{"compound": "RhSi", "space_group": "Pnma", "system": "point defect Clᵢ, most stable site, Cl takes a site of Si and pushes that atom out, Cl next to 4 Rh and 3 Si, host Si displaced off the lattice sites", "method": "DFT (r2SCAN)", "lowest of the three local vibrational mode energies of Cl (host atoms fixed) [meV]": 16, "second-lowest of the three local vibrational mode energies of Cl (host atoms fixed) [meV]": 38, "vibrational quantum hν of Cl in a rigid host (stiffest of three modes) [meV]": 48}